Computed values

crystal; space group; theory; result
Sr3Zn2In3; Cmcm; r²SCAN; "Zn–In nearest-neighbor distance 2.78 Å; Sr–Zn nearest-neighbor distance 3.39 Å; Sr–In nearest-neighbor distance 3.40 Å"
Cs2NpBr4F2; C2/m; r2SCAN+U; "Np–F nearest-neighbor distance 2.09 Å; Np–Br nearest-neighbor distance 2.82 Å; Cs–F nearest-neighbor distance 3.09 Å"
YPtAl2; Cmcm; r²SCAN; "Pt–Al nearest-neighbor distance 2.55 Å; Y–Pt nearest-neighbor distance 2.91 Å"
La4MgRu2; P1; r²SCAN; "La–Ru nearest-neighbor distance 2.55 Å; Mg–Ru nearest-neighbor distance 2.69 Å"
BaAgAu2Zn; I-4m2; r²SCAN; "Ag–Au nearest-neighbor distance 2.73 Å; Au–Zn nearest-neighbor distance 2.73 Å; Ba–Au nearest-neighbor distance 3.46 Å"
K3DyY2S6; C2/m; r2SCAN+rVV10; "Dy–S nearest-neighbor distance 2.75 Å; Y–S nearest-neighbor distance 2.76 Å; K–S nearest-neighbor distance 3.16 Å"
W2Rh9Pt; P4/mmm; r²SCAN; "W–Rh nearest-neighbor distance 2.62 Å; shortest Rh–Rh bond length 2.68 Å; Rh–Pt nearest-neighbor distance 2.72 Å"
CrRhSbO6; P42nm; r2SCAN+U; "Cr–O nearest-neighbor distance 1.96 Å; Rh–O nearest-neighbor distance 1.97 Å; Sb–O nearest-neighbor distance 1.98 Å"
BaLaSn2; Cmcm; r²SCAN; "shortest Sn–Sn bond length 2.94 Å; La–Sn nearest-neighbor distance 3.40 Å; Ba–Sn nearest-neighbor distance 3.60 Å"
CaNi2B; P6222; r²SCAN; "Ni–B nearest-neighbor distance 2.02 Å; Ca–Ni nearest-neighbor distance 2.76 Å"
Ba2YFe3O8; P4/mmm; r2SCAN+U; "Fe–O nearest-neighbor distance 1.84 Å; Y–O nearest-neighbor distance 2.40 Å; Ba–O nearest-neighbor distance 2.75 Å"
CoPd2Al3; P4/mmm; r²SCAN; "Co–Al nearest-neighbor distance 2.50 Å; Pd–Al nearest-neighbor distance 2.61 Å"
Ca2ScNi9; R-3m; r²SCAN; "shortest Ni–Ni bond length 2.37 Å; Sc–Ni nearest-neighbor distance 2.80 Å; Ca–Ni nearest-neighbor distance 2.84 Å"
C14H12ClNO3S; P-1; r2SCAN+rVV10; "H–N nearest-neighbor distance 1.02 Å; C–H nearest-neighbor distance 1.08 Å; C–O nearest-neighbor distance 1.22 Å; shortest C–C bond length 1.38 Å; O–S nearest-neighbor distance 1.43 Å; C–Cl nearest-neighbor distance 1.73 Å"
RhZn4; I4/m; r²SCAN; "shortest Zn–Zn bond length 2.63 Å; Rh–Zn nearest-neighbor distance 2.64 Å"
Y8NiSe3S4; R-3m; r²SCAN; "Y–Ni nearest-neighbor distance 2.69 Å; Y–S nearest-neighbor distance 2.76 Å; Y–Se nearest-neighbor distance 2.87 Å"
Cs3Cr2Cl7; I4/mmm; r2SCAN+U+rVV10; "Cr–Cl nearest-neighbor distance 2.46 Å; Cs–Cl nearest-neighbor distance 3.47 Å"
Zr4Mn7Ge6; Im-3m; r²SCAN; "Mn–Ge nearest-neighbor distance 2.55 Å; Zr–Mn nearest-neighbor distance 2.88 Å"
SrGeN; P4/nmm; r²SCAN; "Ge–N nearest-neighbor distance 1.82 Å; Sr–N nearest-neighbor distance 2.57 Å"
NbWMo2; Immm; r²SCAN; "W–Mo nearest-neighbor distance 2.74 Å; Nb–W nearest-neighbor distance 2.77 Å"
K2CdBiH; P21/m; r2SCAN+rVV10; "Cd–H nearest-neighbor distance 1.92 Å; K–H nearest-neighbor distance 2.94 Å; Cd–Bi nearest-neighbor distance 2.95 Å"
rock-salt BaSe; Fm-3m; r2SCAN+rVV10; Ba–Se nearest-neighbor distance 3.30 Å
BaAu2Al2; C2/c; r²SCAN; "Au–Al nearest-neighbor distance 2.50 Å; Ba–Au nearest-neighbor distance 3.44 Å"
Ba2AuIn3Sn4; P-4m2; r²SCAN; "In–Sn nearest-neighbor distance 2.83 Å; Au–Sn nearest-neighbor distance 2.91 Å; Ba–Au nearest-neighbor distance 3.71 Å"
Co2RhIr2; Cmmm; r²SCAN; "shortest Co–Co bond length 2.30 Å; Co–Rh nearest-neighbor distance 2.50 Å; Co–Ir nearest-neighbor distance 2.63 Å"
Mg16CuAl12; Cm; r²SCAN; "Cu–Al nearest-neighbor distance 2.56 Å; shortest Al–Al bond length 2.65 Å; Mg–Cu nearest-neighbor distance 2.80 Å; Mg–Al nearest-neighbor distance 2.83 Å; shortest Mg–Mg bond length 2.99 Å"
Ni8RuPt2; P-1; r²SCAN; "shortest Ni–Ni bond length 2.47 Å; Ni–Pt nearest-neighbor distance 2.54 Å; Ni–Ru nearest-neighbor distance 2.54 Å"
Cr3Rh4Ge; I4/mmm; r²SCAN; "Cr–Rh nearest-neighbor distance 2.61 Å; Rh–Ge nearest-neighbor distance 2.61 Å"
Y5CoRh4; P4/mmm; r²SCAN; "Y–Co nearest-neighbor distance 2.95 Å; Y–Rh nearest-neighbor distance 2.95 Å"
Ba2Mg4ZnGa3; P-4m2; r²SCAN; "Mg–Ga nearest-neighbor distance 2.77 Å; Mg–Zn nearest-neighbor distance 2.77 Å; Ba–Ga nearest-neighbor distance 3.67 Å"
Nb2Fe3Si; P63/mmc; r²SCAN; "shortest Fe–Fe bond length 2.37 Å; Fe–Si nearest-neighbor distance 2.45 Å; Nb–Si nearest-neighbor distance 2.83 Å"
CaW2O2(PO4)2; Fddd; r2SCAN+U; "P–O nearest-neighbor distance 1.53 Å; W–O nearest-neighbor distance 1.89 Å; Ca–O nearest-neighbor distance 2.47 Å"